Simulation summary

| formula | symmetry | system | functional | remark | result |
|---|---|---|---|---|---|
| Co₆PtGe₄ | P3m1 | - | PBEsol | - | density of states within about 0.4 eV of the Fermi level 1.078 states/eV per atom; spin polarisation near the Fermi level -35.97 %; largest spin moment on one atom 1.366 μB |
| BeCd₃S₄ | P4̄3m | - | r2SCAN | - | Poisson's ratio (Hill average) 0.342; longitudinal speed of sound in a polycrystal 4.771 km/s; transverse speed of sound in a polycrystal 2.337 km/s; elastic Debye temperature 278.1 K |
| Rb2FeO4 | Cmcm | spins alternating (001) planes | PBEsol+U | - | largest spin moment on one atom 1.450 μB |
| CaIn2As | P4/mmm | - | AM05 | doubtful: it includes the strain energy of another functional's geometry | formation energy -0.4 eV per atom |
| NiCo₆Ge | P6̄m2 | - | vdW-DF2 | - | magnetic moment 1.2 μB per atom |
| C₁₄H₁₀Bi₄ | P1̄ | - | LDA | doubtful: it includes the strain energy of another functional's geometry | formation energy 0.2 eV per atom |
| CrRePt6 | P4/mmm | - | r2SCAN | - | density of states within about 0.2 eV of the Fermi level 0.789 states/eV per atom; spin polarisation near the Fermi level 36.53 %; largest spin moment on one atom 3.513 μB |
| beta-Si₃N₄ | - | -2.4% [0001] uniaxial strain, lateral dimensions fixed | LDA | - | hole mass (harmonic mean over directions) 1.020 m_e |
| Pd3Zn | Imm2 | - | MACE-MPA-0 (machine-learned potential) | - | volume 15 Å³ per atom |
| Ru₂CoNiAl₄ | Immm | - | vdW-DF2 | - | formation energy -0.7 eV per atom |
| Ba₂HgAs₂ | Cmc2₁ | -0.8% (001) biaxial strain | M08-SO | - | theoretical smallest direct gap 1.761 eV |
| K2HfTaO6 | P4/mmm | P4/mmm order with 67% unlike pairs | r2SCAN | - | density of states within about 0.4 eV of the Fermi level 0.499 states/eV per atom; energy relative to the Fm-3m order 9.345 meV/atom |
| TaMo3 | Fm-3m | - | EAM (force field) | - | longitudinal speed of sound in a polycrystal 5.763 km/s; transverse speed of sound in a polycrystal 2.995 km/s; elastic Debye temperature 395.2 K |
| Y4SiPTeSe | Imma | C2/m order with 50% unlike pairs | PBEsol | - | density of states within about 0.4 eV of the Fermi level 0.281 states/eV per atom; energy relative to the P2/m order 1.600 meV/atom |
| Co2Ni7 | P-31m | - | LDA | - | density of states within about 0.2 eV of the Fermi level 1.277 states/eV per atom; spin polarisation near the Fermi level -74.45 %; largest spin moment on one atom 1.617 μB |
| ordered Sn₀.₂₅Ge₀.₁₂₅Si₀.₆₂₅ | Imm2 | - | WC | - | theoretical band gap 0.0 eV |